Computed values

At the DFT-LDA level, NbVW₂ intermetallic (Fm3̄m, cubic) shows an elastic constant C44 of 67.71 GPa, a Poisson's ratio (Hill) of 0.356, an aggregate compressional wave velocity VP of 5.167 km s⁻¹, a speed of sound (shear waves, polycrystal) of 2.444 km s⁻¹ and a Debye characteristic temperature from elastic data of 332.2 K.
At the GGA-PBEsol level, ordered Sn₀.₈Ge₀.₂Se (I4, tetragonal) shows a ΔEf of -0.4 eV atom⁻¹.
At the GGA-PBEsol level, Sr2H3Br (P-3m1) shows a mean high-frequency relative permittivity of 4.513, a directionally averaged long-wavelength refractive index of 2.124 and a birefringence Δn (ne − no) of -0.104.
At the PET-MAD-S 1.6 (machine-learned potential) level, Mg5SSeTe3 (R3m) (remark: without LO-TO splitting) shows a top zone-centre optical mode of 370 cm⁻¹.
According to DFT-LDA, ordered Mg₀.₂Cd₀.₈Se (I4̄m2, tetragonal) (same cell size and shape as MgCd₄S₅) has a theoretical direct band gap of 1.003 eV.
According to DFT-LDA, the scandium hafnium telluride Sc₂HfTe₄ (Cmmm, orthorhombic) has a density of states N(E) averaged over approximately EF ± 0.2 eV of 0.623 states/eV per atom.
At the rVV10 level, ε-InSe (P-6m2) shows a ΔEf of -0.5 eV atom⁻¹. Experiment gives InSe (rhombohedral, R3m) a formation enthalpy of -118 kJ/mol (298 K).
At the GGA-PBEsol level, Zr2HfC2N (P-3m1) shows a bulk resistivity × MFP, basal plane of 13.44 10⁻¹⁶ Ω m², a c-axis resistivity–mean free path product of 21.21 10⁻¹⁶ Ω m², a Poisson's ratio (Hill) of 0.197, an aggregate compressional wave velocity VP of 7.495 km s⁻¹, a speed of sound (shear waves, polycrystal) of 4.603 km s⁻¹ and a Debye characteristic temperature from elastic data of 655.7 K.
At the HSE level, the beryllium sulfide BeS (P4₂/mnm, tetragonal) shows a ΔEf of -1.1 eV atom⁻¹. As measured, BeS (F-43m) has a formation enthalpy of -233.9 kJ/mol, or -1.212 eV/atom (298 K).
According to DFT-LDA, AlB2P3 (P3m1) has a V/N of 14 Å³ per atom.
According to GGA-PBEsol, ordered Mg₀.₂₅Zn₀.₇₅F₂ (Immm, orthorhombic) has a V/N of 11 Å³ per atom.
According to LAK, Ti₃W₂ intermetallic (R3̄m, rhombohedral) has a ΔEf of 0.0 eV atom⁻¹.